Calculated properties

crystal & functional & remark & 0 K thermochemical threshold energy [eV] \\
\hline
the gas-phase dissociative ionization e⁻ + GeHMe → GeH⁺ + CH3 + 2 e⁻ & B2GP-PLYP-D3(BJ)//ωB97X-D3(BJ) & not checked against measurements & 10.38 \\